formula	space group	case	functional	remark	calculated band gap E_g [eV]	experimental value
Ge2Bi2Te5	P1	P1 order with 44% unlike pairs	GGA-PBEsol	-	0.36	-
Na3GaI4	I4/mmm	+3% uniaxial strain along [110]	MS2	-	2.32	-
CuAu-I ordered In0.5Ga0.5As	-	-	HSE03	-	0.49	In0.5Ga0.5As (alloy, F-43m): band gap 0.72 eV (polycrystal, 300 K, direct, n = 5e16 to 2.5e18 cm-3, photoconductivity)
triclinic ordered Sn1.5Ge1.5Cl8	P1	+4.5% uniaxial strain along [100]	HSE06	-	2.38	-
orthorhombic Li2FeO4	Cmcm	-	PBE0	not the ground state; doubtful	3.13	-
triclinic C5H5NTe3	P-1	+2.4% biaxial strain in the (001) plane, other dimensions held	HSE06+D3(BJ)	-	0.80	-
orthorhombic CaPbAg4Ge2S8	P222	-	r²SCAN	-	0.85	-
tetragonal Ca2FeMoO6	I4/m	on the lattice of Sr2FeMoO6	WC	-	0.00	-
orthorhombic ordered Hf0.5Ti0.5Cr2	Pmma	-	HSE06	-	0.00	-
orthorhombic CoRh3Cu4Al8	Imm2	-	HSE06	-	0.00	-
trigonal ordered Sc0.5Al2.5BN4	P3m1	-	TM	-	2.12	-
triclinic Mg2Zn3Te2O3	P1	-	HSE06	-	1.46	-
monoclinic PdCo2Pt5Ni2	P2/m	-	HSE06	-	0.00	-
rhombohedral ordered Ba0.5Ca0.5Se0.5Te0.5	R3m	-	HSE06	-	2.35	-
monoclinic ordered Pb2CdTe0.5S0.5Se2	C2	+1.6% biaxial strain in the (100) plane, other dimensions held	HSE06	-	0.93	-
tetragonal PtHg8	I4/mmm	-	rev-vdW-DF2	-	0.00	-